{"compound": "orthorhombic NiPtGe2", "space_group": "Pmc21", "method": "optB88-vdW", "cell volume per atom [Å³/atom]": 15}